First-principles data

1. WTeSe/ZrS2 vdW heterojunction: r2SCAN+rVV10 with HSE06 band edges (remark: this method failed a lab check: barrier for holes) valence band offset ΔE_v (positive if lower in WTeSe) -1.490 eV
2. Pd(001)/C-terminated tungsten carbide-type WC(0001) stack: r2SCAN+rVV10 work of separation W_sep 4.98 J/m^2, work of adhesion W_ad (at most 2γ_metal) 4.20 J/m^2, equilibrium contact angle 0 °, interfacial spacing d 1.38 Å
3. Mg0.4375Zn0.5625Se/CdS heterostructure, pseudomorphic on MgS0.375Se0.625(001): HSE06 + SOC conduction band offset ΔE_c (positive if lower in Mg0.4375Zn0.5625Se) -0.868 eV, valence band offset ΔE_v (positive if lower in CdS) 0.260 eV, calculated band gap E_g of Mg0.4375Zn0.5625Se 2.711 eV, calculated band gap E_g of CdS 2.103 eV
4. largely disordered Ti3Pt/amorphous HfO2 interface, with 4.5 interfacial O atoms per nm²: DFT-r2SCAN (remark: a learned potential made the glass) vacuum work function of the separated metal slab 3.797 eV